Calculated properties

## AlB2-type HfB2 (space group P6/mmm), crystal structure from r2SCAN
LAK + Boltzmann transport with a constant relaxation time results
remark: the same calculation in r2SCAN missed its lab check on Hall coefficients for a constant mean free path
ordinary weak-field Hall coefficient at 295 K (negative if electron-like) (field along a): -18.3 ×10⁻¹⁰ m³/C
ordinary weak-field Hall coefficient at 295 K (negative if electron-like) (field along c): -10.5 ×10⁻¹⁰ m³/C
ordinary weak-field Hall coefficient at 295 K (negative if electron-like) (averaged over directions): -15.7 ×10⁻¹⁰ m³/C

## K2Ni12As7 (space group P-6), r2SCAN structure
r²SCAN + Boltzmann transport with a constant relaxation time results
remark: this method missed its lab check on Hall coefficients for a constant mean free path; the mean Hall coefficient's sign depends on the scattering that is assumed; so anisotropic that a polycrystal's value can lie far from the mean
ordinary weak-field Hall coefficient at 295 K (negative if electron-like) (field along a): -2.55 ×10⁻¹⁰ m³/C
ordinary weak-field Hall coefficient at 295 K (negative if electron-like) (field along c): 5.42 ×10⁻¹⁰ m³/C
ordinary weak-field Hall coefficient at 295 K (negative if electron-like) (averaged over directions): 0.109 ×10⁻¹⁰ m³/C

## Al3Ga2Ba3 (space group P63/mmc), crystal structure from r2SCAN
HSE06 + Boltzmann transport with a constant mean free path results
remark: the same calculation in r2SCAN missed its lab check; a component's sign depends on the scattering that is assumed
ordinary weak-field Hall coefficient at 295 K (negative if electron-like) (field along a): 10.6 ×10⁻¹⁰ m³/C
ordinary weak-field Hall coefficient at 295 K (negative if electron-like) (field along c): 6.42 ×10⁻¹⁰ m³/C
ordinary weak-field Hall coefficient at 295 K (negative if electron-like) (averaged over directions): 9.20 ×10⁻¹⁰ m³/C

## Ru2Sc (space group P63/mmc), crystal structure from r2SCAN
HSE06 + Boltzmann transport with a constant relaxation time results
remark: the same calculation in r2SCAN missed its lab check on Hall coefficients for a constant mean free path; a component's sign depends on the scattering that is assumed; so anisotropic that a polycrystal's value can lie far from the mean
ordinary weak-field Hall coefficient at 295 K (negative if electron-like) (field along a): 2.13 ×10⁻¹⁰ m³/C
ordinary weak-field Hall coefficient at 295 K (negative if electron-like) (field along c): 3.58 ×10⁻¹⁰ m³/C
ordinary weak-field Hall coefficient at 295 K (negative if electron-like) (averaged over directions): 2.62 ×10⁻¹⁰ m³/C

## HfSb2 (space group Pnnm), r2SCAN structure, axes c < a < b
r²SCAN + spin-orbit coupling + Boltzmann transport with a constant relaxation time results
remark: the same calculation in r2SCAN missed its lab check on Hall coefficients for a constant mean free path; the mean Hall coefficient's sign depends on the scattering that is assumed; so anisotropic that a polycrystal's value can lie far from the mean
ordinary weak-field Hall coefficient at 295 K (negative if electron-like) (field along a): -16.8 ×10⁻¹⁰ m³/C
ordinary weak-field Hall coefficient at 295 K (negative if electron-like) (field along b): -37.2 ×10⁻¹⁰ m³/C
ordinary weak-field Hall coefficient at 295 K (negative if electron-like) (field along c): -80.5 ×10⁻¹⁰ m³/C
ordinary weak-field Hall coefficient at 295 K (negative if electron-like) (averaged over directions): -44.8 ×10⁻¹⁰ m³/C

## In3Pd5 (space group Pbam), DFT-r2SCAN optimised structure, c_0 < a_0 < b_0
HSE06 + Boltzmann transport with a constant mean free path results
remark: the same calculation in r2SCAN missed its lab check; the mean Hall coefficient's sign depends on the scattering that is assumed
ordinary weak-field Hall coefficient at 295 K (negative if electron-like) (field along a): -1.70 ×10⁻¹⁰ m³/C
ordinary weak-field Hall coefficient at 295 K (negative if electron-like) (field along b): -3.79 ×10⁻¹⁰ m³/C
ordinary weak-field Hall coefficient at 295 K (negative if electron-like) (field along c): -0.321 ×10⁻¹⁰ m³/C
ordinary weak-field Hall coefficient at 295 K (negative if electron-like) (averaged over directions): -1.94 ×10⁻¹⁰ m³/C

## GaPt5P (space group P4/mmm), crystal structure from r2SCAN
PBEsol + Boltzmann transport with a constant relaxation time results
remark: the same calculation in r2SCAN missed its lab check on Hall coefficients for a constant mean free path; the lattice has imaginary phonons at 295 K in one or more functionals; a component's sign depends on the scattering that is assumed
ordinary weak-field Hall coefficient at 295 K (negative if electron-like) (field along a): 8.24 ×10⁻¹⁰ m³/C
ordinary weak-field Hall coefficient at 295 K (negative if electron-like) (field along c): 11.5 ×10⁻¹⁰ m³/C
ordinary weak-field Hall coefficient at 295 K (negative if electron-like) (averaged over directions): 9.33 ×10⁻¹⁰ m³/C

## C15 Be2Nb, crystal structure from r2SCAN
r²SCAN + spin-orbit coupling + Boltzmann transport with a constant relaxation time results
remark: the same calculation in r2SCAN missed its lab check on Hall coefficients for a constant mean free path
ordinary weak-field Hall coefficient at 295 K (negative if electron-like): 2.52 ×10⁻¹⁰ m³/C

## SrPdGe3 (space group I4mm), r2SCAN structure
r²SCAN + spin-orbit coupling + Boltzmann transport with a constant mean free path results
remark: the same calculation in r2SCAN missed its lab check; a component's sign depends on the scattering that is assumed
ordinary weak-field Hall coefficient at 295 K (negative if electron-like) (field along a): -1.13 ×10⁻¹⁰ m³/C
ordinary weak-field Hall coefficient at 295 K (negative if electron-like) (field along c): 1.94 ×10⁻¹⁰ m³/C
ordinary weak-field Hall coefficient at 295 K (negative if electron-like) (averaged over directions): -0.107 ×10⁻¹⁰ m³/C

## PtYP (space group P-6m2), crystal structure from r2SCAN
r²SCAN + spin-orbit coupling + Boltzmann transport with a constant mean free path results
remark: the same calculation in r2SCAN missed its lab check; a component's sign depends on the scattering that is assumed
ordinary weak-field Hall coefficient at 295 K (negative if electron-like) (field along a): -1.19 ×10⁻¹⁰ m³/C
ordinary weak-field Hall coefficient at 295 K (negative if electron-like) (field along c): 10.6 ×10⁻¹⁰ m³/C
ordinary weak-field Hall coefficient at 295 K (negative if electron-like) (averaged over directions): 2.75 ×10⁻¹⁰ m³/C

## Heusler Cu2TiIn (space group Fm-3m), r2SCAN structure
r²SCAN + spin-orbit coupling + Boltzmann transport with a constant relaxation time results
remark: the same calculation in r2SCAN missed its lab check on Hall coefficients for a constant mean free path
ordinary weak-field Hall coefficient at 295 K (negative if electron-like): -2.34 ×10⁻¹⁰ m³/C

## Rh3YB2 (space group P6/mmm), crystal structure from r2SCAN
HSE06 + Boltzmann transport with a constant relaxation time results
remark: the same calculation in r2SCAN missed its lab check on Hall coefficients for a constant mean free path; a component's sign depends on the scattering that is assumed; so anisotropic that a polycrystal's value can lie far from the mean
ordinary weak-field Hall coefficient at 295 K (negative if electron-like) (field along a): 2.50 ×10⁻¹⁰ m³/C
ordinary weak-field Hall coefficient at 295 K (negative if electron-like) (field along c): 1.82 ×10⁻¹⁰ m³/C
ordinary weak-field Hall coefficient at 295 K (negative if electron-like) (averaged over directions): 2.27 ×10⁻¹⁰ m³/C

## SrAs3 (space group C2/m), r2SCAN-relaxed structure, c < b < a
HSE06 + Boltzmann transport with a constant mean free path results
remark: the same calculation in r2SCAN missed its lab check; without dispersion, so weakly bound layers or chains may lie too far apart; its Fermi surface is small, so slight doping could change this greatly; this method found a gap on its coarse mesh, which may be false; the mean Hall coefficient's sign depends on the scattering that is assumed; so anisotropic that a polycrystal's value can lie far from the mean
ordinary weak-field Hall coefficient at 295 K (negative if electron-like) (averaged over directions): -405 ×10⁻¹⁰ m³/C

## ScGe2 (space group Cmcm), r2SCAN structure, axes c < a < b
r²SCAN + Boltzmann transport with a constant relaxation time results
remark: this method missed its lab check on Hall coefficients for a constant mean free path; a component's sign depends on the scattering that is assumed; so anisotropic that a polycrystal's value can lie far from the mean
ordinary weak-field Hall coefficient at 295 K (negative if electron-like) (field along a): 0.180 ×10⁻¹⁰ m³/C
ordinary weak-field Hall coefficient at 295 K (negative if electron-like) (field along b): -0.389 ×10⁻¹⁰ m³/C
ordinary weak-field Hall coefficient at 295 K (negative if electron-like) (field along c): 1.40 ×10⁻¹⁰ m³/C
ordinary weak-field Hall coefficient at 295 K (negative if electron-like) (averaged over directions): 0.398 ×10⁻¹⁰ m³/C

## Pd2Ca5 (space group C2/c), crystal structure from r²SCAN, cell edges b, c, a in order of increasing length
r²SCAN + Boltzmann transport with a constant mean free path results
remark: this method missed its lab check; the bands' parts of the mean Hall coefficient nearly cancel, so unequal scattering could change even its sign
ordinary weak-field Hall coefficient at 295 K (negative if electron-like) (averaged over directions): -3.54 ×10⁻¹⁰ m³/C

## Al9Ni2Ba (space group P6/mmm), crystal structure from r2SCAN
HSE06 + Boltzmann transport with a constant relaxation time results
remark: the same calculation in r2SCAN missed its lab check on Hall coefficients for a constant mean free path; a component's sign depends on the scattering that is assumed
ordinary weak-field Hall coefficient at 295 K (negative if electron-like) (field along a): 4.98 ×10⁻¹⁰ m³/C
ordinary weak-field Hall coefficient at 295 K (negative if electron-like) (field along c): 2.77 ×10⁻¹⁰ m³/C
ordinary weak-field Hall coefficient at 295 K (negative if electron-like) (averaged over directions): 4.24 ×10⁻¹⁰ m³/C

## GaPtSc (space group Pnma), geometry optimized at the r²SCAN level, axis convention b < a < c
PBEsol + Boltzmann transport with a constant mean free path results
remark: the same calculation in r2SCAN missed its lab check; a component's sign depends on the scattering that is assumed; so anisotropic that a polycrystal's value can lie far from the mean
ordinary weak-field Hall coefficient at 295 K (negative if electron-like) (field along a): 3.20 ×10⁻¹⁰ m³/C
ordinary weak-field Hall coefficient at 295 K (negative if electron-like) (field along b): -0.164 ×10⁻¹⁰ m³/C
ordinary weak-field Hall coefficient at 295 K (negative if electron-like) (field along c): -0.782 ×10⁻¹⁰ m³/C
ordinary weak-field Hall coefficient at 295 K (negative if electron-like) (averaged over directions): 0.753 ×10⁻¹⁰ m³/C

## Sn2LaLi (space group Cmcm), DFT-r2SCAN optimised structure, c_0 < a_0 < b_0
r²SCAN + spin-orbit coupling + Boltzmann transport with a constant relaxation time results
remark: the same calculation in r2SCAN missed its lab check on Hall coefficients for a constant mean free path; so anisotropic that a polycrystal's value can lie far from the mean
ordinary weak-field Hall coefficient at 295 K (negative if electron-like) (field along a): -18.9 ×10⁻¹⁰ m³/C
ordinary weak-field Hall coefficient at 295 K (negative if electron-like) (field along b): 4.31 ×10⁻¹⁰ m³/C
ordinary weak-field Hall coefficient at 295 K (negative if electron-like) (field along c): -16.0 ×10⁻¹⁰ m³/C
ordinary weak-field Hall coefficient at 295 K (negative if electron-like) (averaged over directions): -10.2 ×10⁻¹⁰ m³/C

## δ′-NbN (space group P63/mmc)
RPBE + Boltzmann transport with electron-phonon scattering results
remark: the same calculation in r2SCAN missed its lab check on Hall coefficients for a constant mean free path
ordinary weak-field Hall coefficient at 295 K (negative if electron-like) (field along a): 1.22 ×10⁻¹⁰ m³/C
ordinary weak-field Hall coefficient at 295 K (negative if electron-like) (field along c): -1.84 ×10⁻¹⁰ m³/C
ordinary weak-field Hall coefficient at 295 K (negative if electron-like) (averaged over directions): 0.201 ×10⁻¹⁰ m³/C
phonon-limited Hall mobility at 295 K (from the means over directions): 1.1 cm²/(V s)

## VHfP (space group Pnma), geometry optimized at the r²SCAN level, axis convention b < a < c
r²SCAN + Boltzmann transport with a constant mean free path results
remark: this method missed its lab check; a component's sign depends on the scattering that is assumed; the bands' parts of the mean Hall coefficient nearly cancel, so unequal scattering could change even its sign
ordinary weak-field Hall coefficient at 295 K (negative if electron-like) (field along a): 0.742 ×10⁻¹⁰ m³/C
ordinary weak-field Hall coefficient at 295 K (negative if electron-like) (field along b): 2.21 ×10⁻¹⁰ m³/C
ordinary weak-field Hall coefficient at 295 K (negative if electron-like) (field along c): -5.58 ×10⁻¹⁰ m³/C
ordinary weak-field Hall coefficient at 295 K (negative if electron-like) (averaged over directions): -0.877 ×10⁻¹⁰ m³/C

## Ir2LaSi2 (space group I4/mmm), crystal structure from r2SCAN
LAK + Boltzmann transport with a constant mean free path results
remark: the same calculation in r2SCAN missed its lab check; so anisotropic that a polycrystal's value can lie far from the mean
ordinary weak-field Hall coefficient at 295 K (negative if electron-like) (field along a): 4.30 ×10⁻¹⁰ m³/C
ordinary weak-field Hall coefficient at 295 K (negative if electron-like) (field along c): 0.503 ×10⁻¹⁰ m³/C
ordinary weak-field Hall coefficient at 295 K (negative if electron-like) (averaged over directions): 3.03 ×10⁻¹⁰ m³/C

## WAlB (space group Cmcm), axes c < a < b
r²SCAN + Boltzmann transport with electron-phonon scattering results
remark: this method missed its lab check on Hall coefficients for a constant mean free path; so anisotropic that a polycrystal's value can lie far from the mean
ordinary weak-field Hall coefficient at 295 K (negative if electron-like) (field along a): -6.81 ×10⁻¹⁰ m³/C
ordinary weak-field Hall coefficient at 295 K (negative if electron-like) (field along b): 0.197 ×10⁻¹⁰ m³/C
ordinary weak-field Hall coefficient at 295 K (negative if electron-like) (field along c): -5.65 ×10⁻¹⁰ m³/C
ordinary weak-field Hall coefficient at 295 K (negative if electron-like) (averaged over directions): -4.09 ×10⁻¹⁰ m³/C
phonon-limited Hall mobility at 295 K (from the means over directions): 21 cm²/(V s)

## MnP-type ZrTe, crystal structure from r²SCAN, cell edges b, c, a in order of increasing length
PBEsol + Boltzmann transport with a constant relaxation time results
remark: the same calculation in r2SCAN missed its lab check on Hall coefficients for a constant mean free path
ordinary weak-field Hall coefficient at 295 K (negative if electron-like) (field along a): -17.0 ×10⁻¹⁰ m³/C
ordinary weak-field Hall coefficient at 295 K (negative if electron-like) (field along b): 10.6 ×10⁻¹⁰ m³/C
ordinary weak-field Hall coefficient at 295 K (negative if electron-like) (field along c): -14.8 ×10⁻¹⁰ m³/C
ordinary weak-field Hall coefficient at 295 K (negative if electron-like) (averaged over directions): -7.09 ×10⁻¹⁰ m³/C

## Y4PdGa12 (space group Im-3m), r2SCAN structure
LAK + Boltzmann transport with a constant relaxation time results
remark: the same calculation in r2SCAN missed its lab check on Hall coefficients for a constant mean free path
ordinary weak-field Hall coefficient at 295 K (negative if electron-like): 3.35 ×10⁻¹⁰ m³/C

## AuTe2Cl (space group Cmcm), r2SCAN structure, axes a < c < b
PBEsol + Boltzmann transport with a constant relaxation time results
remark: the same calculation in r2SCAN missed its lab check on Hall coefficients for a constant mean free path; without dispersion, so weakly bound layers or chains may lie too far apart; its Fermi surface is small, so slight doping could change this greatly; a component's sign depends on the scattering that is assumed; so anisotropic that a polycrystal's value can lie far from the mean; numerically unsure, as it hardly conducts in one direction
ordinary weak-field Hall coefficient at 295 K (negative if electron-like) (field along a): -234 ×10⁻¹⁰ m³/C
ordinary weak-field Hall coefficient at 295 K (negative if electron-like) (field along b): 104 ×10⁻¹⁰ m³/C
ordinary weak-field Hall coefficient at 295 K (negative if electron-like) (field along c): -31.9 ×10⁻¹⁰ m³/C
ordinary weak-field Hall coefficient at 295 K (negative if electron-like) (averaged over directions): -53.8 ×10⁻¹⁰ m³/C

## Al2Ti (space group I41/amd), crystal structure from r2SCAN
LAK + Boltzmann transport with a constant mean free path results
remark: the same calculation in r2SCAN missed its lab check; so anisotropic that a polycrystal's value can lie far from the mean
ordinary weak-field Hall coefficient at 295 K (negative if electron-like) (field along a): -1.21 ×10⁻¹⁰ m³/C
ordinary weak-field Hall coefficient at 295 K (negative if electron-like) (field along c): -2.14 ×10⁻¹⁰ m³/C
ordinary weak-field Hall coefficient at 295 K (negative if electron-like) (averaged over directions): -1.52 ×10⁻¹⁰ m³/C

## Hg2Pt (space group P4/mmm), crystal structure from r2SCAN
PBEsol + Boltzmann transport with a constant mean free path results
remark: the same calculation in r2SCAN missed its lab check; the lattice has imaginary phonons at 295 K in one or more functionals; the mean Hall coefficient's sign depends on the scattering that is assumed
ordinary weak-field Hall coefficient at 295 K (negative if electron-like) (field along a): 0.732 ×10⁻¹⁰ m³/C
ordinary weak-field Hall coefficient at 295 K (negative if electron-like) (field along c): 0.560 ×10⁻¹⁰ m³/C
ordinary weak-field Hall coefficient at 295 K (negative if electron-like) (averaged over directions): 0.675 ×10⁻¹⁰ m³/C

## Sn2Au2Sr (space group P4/nmm), crystal structure from r2SCAN
HSE06 + Boltzmann transport with a constant relaxation time results
remark: the same calculation in r2SCAN missed its lab check on Hall coefficients for a constant mean free path
ordinary weak-field Hall coefficient at 295 K (negative if electron-like) (field along a): 5.99 ×10⁻¹⁰ m³/C
ordinary weak-field Hall coefficient at 295 K (negative if electron-like) (field along c): -0.628 ×10⁻¹⁰ m³/C
ordinary weak-field Hall coefficient at 295 K (negative if electron-like) (averaged over directions): 3.78 ×10⁻¹⁰ m³/C

## Li2Sb (space group P-62c), crystal structure from r2SCAN
LAK + Boltzmann transport with a constant relaxation time results
remark: the same calculation in r2SCAN missed its lab check on Hall coefficients for a constant mean free path; a component's sign depends on the scattering that is assumed; may not be converged; so anisotropic that a polycrystal's value can lie far from the mean
ordinary weak-field Hall coefficient at 295 K (negative if electron-like) (field along a): 12.1 ×10⁻¹⁰ m³/C
ordinary weak-field Hall coefficient at 295 K (negative if electron-like) (field along c): 41.8 ×10⁻¹⁰ m³/C
ordinary weak-field Hall coefficient at 295 K (negative if electron-like) (averaged over directions): 22.0 ×10⁻¹⁰ m³/C

## Al8Cu4Ca (space group I4/mmm), crystal structure from r2SCAN
r²SCAN + Boltzmann transport with a constant mean free path results
remark: this method missed its lab check; the bands' parts of the mean Hall coefficient nearly cancel, so unequal scattering could change even its sign
ordinary weak-field Hall coefficient at 295 K (negative if electron-like) (field along a): 5.39 ×10⁻¹⁰ m³/C
ordinary weak-field Hall coefficient at 295 K (negative if electron-like) (field along c): 0.422 ×10⁻¹⁰ m³/C
ordinary weak-field Hall coefficient at 295 K (negative if electron-like) (averaged over directions): 3.73 ×10⁻¹⁰ m³/C

## VHfSi (space group P4/nmm), crystal structure from r2SCAN
HSE06 + Boltzmann transport with a constant relaxation time results
remark: the same calculation in r2SCAN missed its lab check on Hall coefficients for a constant mean free path; so anisotropic that a polycrystal's value can lie far from the mean
ordinary weak-field Hall coefficient at 295 K (negative if electron-like) (field along a): 2.70 ×10⁻¹⁰ m³/C
ordinary weak-field Hall coefficient at 295 K (negative if electron-like) (field along c): 0.572 ×10⁻¹⁰ m³/C
ordinary weak-field Hall coefficient at 295 K (negative if electron-like) (averaged over directions): 1.99 ×10⁻¹⁰ m³/C

## B1 HfC, crystal structure from r2SCAN
LAK + Boltzmann transport with a constant relaxation time results
remark: the same calculation in r2SCAN missed its lab check on Hall coefficients for a constant mean free path; the mean Hall coefficient's sign depends on the scattering that is assumed
ordinary weak-field Hall coefficient at 295 K (negative if electron-like): -2.55 ×10⁻¹⁰ m³/C